NaSmCoWO6 [P2_1] was studied in r²SCAN+rVV10, where its volume equals 11.5 A^3/atom.